Simulation summary

[r2SCAN] interstitial H at the (011) twin boundary in monoclinic HfO2, charge +1, one solute atom per 1.13 nm² (remark: not checked against measurements; no finite-size charge correction; the two grains differ in potential): E_seg at the most stable site, relative to a bulk HfO₂ interstitial site (negative = bound) = -0.36 eV